DFT results

Calculations on Sr2Bi2O7 in Imma with SevenNet-0 (machine-learned potential) yield a bulk modulus B of 97 GPa.
Calculations on Li2HCl in R-3m (+3% biaxial strain in the (0001) plane) with PET-OMat-S (machine-learned potential) (remark: without LO-TO splitting) yield a top zone-centre optical mode of 782 1/cm.
Calculations on Al4Au3Ru in P4/mmm (using the RuPt3Al4 cell parameters) with DFT-HSE06 yield a computed bandgap of 0.00 eV.
With DFT-PBEsol, we obtain for KNaNpCl6 in Cm a total magnetic moment per atom of 0.33 Bohr magnetons per atom.
With DFT (LDA), we obtain for Ag4Fe2SSe7Sn2 in Pm (P = 4 GPa) an average DOS within approximately ±0.4 eV of the Fermi level of 0.428 states/eV per atom and a maximum atom-resolved spin moment of 2.934 μB.
With DFT-PBEsol, we obtain for Co2O in Pnnm an average DOS within approximately ±0.4 eV of the Fermi level of 1.132 states/eV per atom, a spin polarization P close to the Fermi level of -80.29 %, a modulus of rigidity (Hill average) of 42.96 GPa, an E_VRH of 119.9 GPa, a maximum atom-resolved spin moment of 1.894 μB and a Poisson's ratio from the Hill-averaged bulk and shear moduli of 0.396.
With DFT-HSE06, we obtain for As2Ga2Se3Te3 in P2/m (uniaxial strain ε = -0.5% along [010]) a computed bandgap of 0.00 eV.
Calculations on AuCu2GeTe4 in I-42m ((001) in-plane biaxial strain of +3%) with DFT (LDA) yield an average DOS within approximately ±0.2 eV of the Fermi level of 0.518 states/eV per atom.